Calculated properties

- cubic-derived (Fm-3m) ZrO₂ (111) film with 5 layers of metal ions and vacuum on both sides, at -1.5% biaxial strain, bare, held to its symmetry: r2SCAN+rVV10 (remark: the same calculation in HSE06 missed its lab check; keeps its phase only while its symmetry is held; the k-mesh can miss a band edge) ionisation energy from the bulk band edge (mean of both faces) 7.34 eV
- free-standing Hf₀.₅Zr₀.₅O₂ slab (parent phase: polar orthorhombic Pca21, orientation: (001), cation layers: 12), polar axis: c, ordering: alternate Hf and Zr planes, cell area: 26 Å², adsorbed per face: 2 H₂O/cell, positive-to-negative face transfer: 1 H⁺/cell: one-shot HSE06 on r2SCAN+rVV10 orbitals and geometries (remark: not checked against measurements; sensitive to the arrangement of H; the k-mesh can miss a band edge) ionization energy at the positive polar face 6.77 eV, ionization energy (IE) at the face with negative polarization charge 5.75 eV, electron affinity (positive polarization face) 1.50 eV, EA (negative polar face) 0.48 eV, calculated band gap (counting any surface states) 5.27 eV
- free-standing (001)-oriented anatase TiO₂ film (I41/amd, 8 cation layers thick), unpassivated: r2SCAN+rVV10 (remark: not checked against measurements; the k-mesh can miss a band edge) two-surface average ionization energy (IE) 6.82 eV, mean electron affinity of the two faces 4.66 eV, calculated band gap (counting any surface states) 2.16 eV
- a free-standing (112) film of 8 cation layers cut from tetragonal (P42/nmc) HfO2, indexed on a 3.6 × 3.6 × 5.2 Å cell, with 1 NH3 taken up on each face per 36 Å² cell: r2SCAN+rVV10 (remark: not checked against measurements; it may have no barrier to the lower form; sensitive to the arrangement of H; only metastable; the k-mesh can miss a band edge) two-surface average ionization energy (IE) 6.04 eV, mean electron affinity of the two faces 2.29 eV, calculated band gap (counting any surface states) 3.75 eV